DFT results

compound & experiment & method & remark & valence offset (film less substrate) [eV] & conduction offset (film less substrate) [eV] \\
\hline
P4/nmm BiOCl(001) on P63mc InN(10-10) & - & r2SCAN+rVV10 with HSE06 band edges & - & -2.83 & -0.153 \\
rhombohedral RbLaSe$_2$(0001)/cubic GaAs(111)B junction, coincidence cell 2 & - & r2SCAN+rVV10 with HSE06 band edges & - & -1.60 & -0.0362 \\
Fd-3m ZnGa2O4(111) on P-3m1 Mg3Nb6O11(0001) & - & r2SCAN+rVV10 with HSE06 band edges & - & -2.82 & 0.419 \\
cubic LaAlO$_3$(110)/cubic Si(110) junction & the interface of Si with LaAlO3: valence band offset 3.2 eV (Si's edge is the higher, film, XPS); the interface of Si with LaAlO3 (amorphous): conduction band offset 1.8 eV (LaAlO3's edge is the higher, film) & r2SCAN+rVV10 with HSE06 band edges & - & -4.34 & -0.587 \\
P63mc CdBr2(0001) [4H polytype] on I4/mcm TlInSe2(110), fit 2 & - & r2SCAN+rVV10 with HSE06 band edges & - & -3.29 & -0.348 \\
Fd-3m C(100) on Pca21 ZrO2(110), fit 3 & - & r2SCAN+rVV10 with HSE06 band edges & - & 2.83 & 2.63 \\
Pnma NdBO3(101) on Fm-3m SrO(100) & - & r2SCAN+rVV10 with HSE06 band edges & 4f levels left out & -0.513 & 1.14 \\
Fdd2 Ag2O3(010) on I-42d CuGaS2(110) & - & r2SCAN+rVV10 with HSE06 band edges & - & -0.820 & -1.30 \\